{"formula": "YPd", "sg": "Cmcm", "xc": "PET-MAD-S 1.6 (machine-learned potential)", "bulk elastic modulus [GPa]": 76}
{"formula": "Zn3SeTe2", "sg": "I-4m2", "xc": "DFT-LDA", "bulk elastic modulus [GPa]": 65}